DFT results

Crystal  Space group  System  Method  Remark  Result
SrCaGe  P4/nmm  (100) surface, 22.0 Å film  DFT (r2SCAN)  -  average nearest-neighbor distance 3.023 Å; z_max − z_min of the slab's atomic positions 20.52 Å; minimum atomic pair distance r_min 2.866 Å
Ti2Rh4Ni2B  I4/mmm  (101)-oriented surface, 4.4 Å film  DFT (r2SCAN)  -  average nearest-neighbor distance 2.103 Å; z_max − z_min of the slab's atomic positions 2.285 Å; minimum atomic pair distance r_min 1.916 Å
PtBiS  P213  (001) surface, 6.3 Å film  DFT (r2SCAN)  -  average nearest-neighbor distance 2.479 Å; z_max − z_min of the slab's atomic positions 5.009 Å; minimum atomic pair distance r_min 2.323 Å
Cd4HgO5  C2/m  (100) surface, 9.6 Å film  DFT (r2SCAN)  -  average nearest-neighbor distance 2.177 Å; z_max − z_min of the slab's atomic positions 8.456 Å; minimum atomic pair distance r_min 2.075 Å
Sr2In3Bi2  C2/m  (100)-oriented surface, 16.8 Å film  DFT (r2SCAN)  -  average nearest-neighbor distance 3.184 Å; z_max − z_min of the slab's atomic positions 15.14 Å; minimum atomic pair distance r_min 2.924 Å
Rh  -  (0001) film, about 13 Å thick, with Pd for the outermost Rh  DFT (PBEsol)  -  average nearest-neighbor distance 2.655 Å; vertical distance between the top and bottom atoms 11.02 Å; distance from a substituted site to the nearest host atom in the film 2.731 Å
Ga6P5As  P31m  (10-10)-oriented surface, 17.4 Å film  hybrid DFT (HSE06)  -  average nearest-neighbor distance 2.352 Å; z_max − z_min of the slab's atomic positions 15.88 Å; minimum atomic pair distance r_min 2.294 Å
Nb2WS5Se  Cm  two-dimensional (2D) nanosheet, 2 layers  r²SCAN+D3(BJ)  -  average nearest-neighbor distance 2.438 Å; vertical distance between the top and bottom atoms 9.407 Å; average layer-to-layer distance 6.141 Å
MnFeCoNi  P3m1  (11-20) surface, 3.7 Å film  DFT (PBEsol)  doubtful: the cells may differ in a second way, such as a distortion that only some of them made, so their differences needn't come from the stated change  average nearest-neighbor distance 2.348 Å; z_max − z_min of the slab's atomic positions 3.075 Å
U2Ni3Al  P6_3/mmc  (10-10)-oriented surface, 13.4 Å film  DFT (PBEsol)  -  average nearest-neighbor distance 2.478 Å; z_max − z_min of the slab's atomic positions 11.92 Å; minimum atomic pair distance r_min 2.362 Å
NiCu3Al6  P3m1  (11-20) surface, 4.1 Å film  DFT (r2SCAN)  -  average nearest-neighbor distance 2.441 Å; z_max − z_min of the slab's atomic positions 2.207 Å; minimum atomic pair distance r_min 2.399 Å
BaAg2GeS4  I222  (100) surface, 10.0 Å film  hybrid DFT (HSE06)  doubtful: a label or description may not fit the structure that was computed  average nearest-neighbor distance 2.425 Å; z_max − z_min of the slab's atomic positions 9.560 Å; minimum atomic pair distance r_min 2.214 Å
YAgSe2  P2_12_12_1  (001)-oriented surface, 13.6 Å film  hybrid DFT (HSE06)  -  average nearest-neighbor distance 2.657 Å; z_max − z_min of the slab's atomic positions 13.36 Å; minimum atomic pair distance r_min 2.522 Å
Fe2Co  -  (001) film, about 12 Å thick ({110} on the underlying cubic axes), with Ru for the outermost Fe  DFT (PBEsol)  -  average nearest-neighbor distance 2.409 Å; vertical distance between the top and bottom atoms 10.15 Å; distance from a substituted site to the nearest host atom in the film 2.540 Å
NbSe2Cl2  P-1  sheet, 2 layers  HSE06+D3  -  average nearest-neighbor distance 2.457 Å; vertical distance between the top and bottom atoms 11.05 Å; average layer-to-layer distance 6.714 Å
Sc4IrCu2Al  R-3m  (10-10) surface, 6.6 Å film  DFT (r2SCAN)  -  average nearest-neighbor distance 2.651 Å; z_max − z_min of the slab's atomic positions 5.390 Å; minimum atomic pair distance r_min 2.488 Å
Na5InO4  Pmmn  (010)-oriented surface, 7.6 Å film  hybrid DFT (HSE06)  -  average nearest-neighbor distance 2.142 Å; z_max − z_min of the slab's atomic positions 6.995 Å; minimum atomic pair distance r_min 2.034 Å
Pb3SSeTe  C2/m  (100)-oriented surface, 6.5 Å film  hybrid DFT (HSE06)  -  average nearest-neighbor distance 2.804 Å; z_max − z_min of the slab's atomic positions 4.665 Å; minimum atomic pair distance r_min 2.527 Å
TaCo4Ga3  I4/mmm  (100)-oriented surface, 10.2 Å film  DFT (r2SCAN)  -  average nearest-neighbor distance 2.477 Å; z_max − z_min of the slab's atomic positions 8.523 Å; minimum atomic pair distance r_min 2.422 Å
Co2AgAl  P-6m2  (11-20)-oriented surface, 4.0 Å film  DFT (r2SCAN)  -  average nearest-neighbor distance 2.467 Å; z_max − z_min of the slab's atomic positions 2.903 Å; minimum atomic pair distance r_min 2.261 Å
In2Ga2S3Se  Cm  two-dimensional (2D) nanosheet, 2 layers  HSE06+D3  -  average nearest-neighbor distance 2.387 Å; vertical distance between the top and bottom atoms 13.27 Å; average layer-to-layer distance 8.258 Å
BaCuGa2  Cmcm  (001)-oriented surface, 3.5 Å film  DFT (r2SCAN)  -  average nearest-neighbor distance 2.669 Å; z_max − z_min of the slab's atomic positions 2.449 Å; minimum atomic pair distance r_min 2.449 Å
Fe2Pt  I4_1/amd  (001)-oriented surface, 11.3 Å film  DFT (PBEsol)  -  average nearest-neighbor distance 2.542 Å; z_max − z_min of the slab's atomic positions 9.254 Å; minimum atomic pair distance r_min 2.489 Å
WRh5  P-62m  (10-10)-oriented surface, 8.1 Å film  DFT (r2SCAN)  -  average nearest-neighbor distance 2.616 Å; z_max − z_min of the slab's atomic positions 6.699 Å; minimum atomic pair distance r_min 2.589 Å
K2NaGaAs2  -  (010) slab, about 7 Å thick, with Rb for the outermost K  DFT (PBEsol)  -  average nearest-neighbor distance 2.870 Å; vertical distance between the top and bottom atoms 5.348 Å; distance from a substituted site to the nearest host atom in the film 3.318 Å
SrIr2In2  I4/mmm  (100)-oriented surface, 4.5 Å film  DFT (r2SCAN)  -  average nearest-neighbor distance 2.652 Å; z_max − z_min of the slab's atomic positions 2.462 Å; minimum atomic pair distance r_min 2.392 Å
Tl2Cu2HfS4  C2/m  (010)-oriented surface, 7.4 Å film  DFT (r2SCAN)  -  average nearest-neighbor distance 2.447 Å; z_max − z_min of the slab's atomic positions 6.534 Å; minimum atomic pair distance r_min 2.230 Å
GaAlTe3  Cc  (010)-oriented surface, 12.6 Å film  hybrid DFT (HSE06)  -  average nearest-neighbor distance 2.577 Å; z_max − z_min of the slab's atomic positions 11.12 Å; minimum atomic pair distance r_min 2.515 Å
MnCoB2  Pmc21  (010) surface, 7.9 Å film  DFT (r2SCAN)  -  average nearest-neighbor distance 1.911 Å; z_max − z_min of the slab's atomic positions 6.879 Å; minimum atomic pair distance r_min 1.638 Å
CaCuSb  P6_3/mmc  (11-20)-oriented surface, 6.6 Å film  DFT (r2SCAN)  -  average nearest-neighbor distance 2.693 Å; z_max − z_min of the slab's atomic positions 4.808 Å; minimum atomic pair distance r_min 2.476 Å
RbDyO2  R-3m  (11-20)-oriented surface, 3.5 Å film  DFT (PBEsol)  -  average nearest-neighbor distance 2.259 Å; z_max − z_min of the slab's atomic positions 2.223 Å; minimum atomic pair distance r_min 2.082 Å
Ge3Si2C  P3m1  (11-20)-oriented surface, 7.3 Å film  DFT (r2SCAN)  -  average nearest-neighbor distance 2.159 Å; z_max − z_min of the slab's atomic positions 6.808 Å; minimum atomic pair distance r_min 1.857 Å